crystal & symmetry & case & method & result \\
\hline
GaAl$_{3}$N$_{4}$ & Pm & (010)-plane biaxial strain: -2% & DFT (r2SCAN) & hole mass (harmonic mean over directions) 0.688 m_e; energy relative to the unstrained cell 11.28 meV/atom; mean in-plane stress, positive in tension -8.491 GPa \\
Ba3SrNb2O9 & P63/mmc & at 6 GPa & WC & hole mass (harmonic mean over directions) 2.232 m_e \\